First-principles data

| compound | space group | method | electronic DOS in a window of about ±0.2 eV centered on the Fermi energy [states/eV per atom] |
|---|---|---|---|
| HfCu4Al3 | P4/mmm | LDA | 0.280 |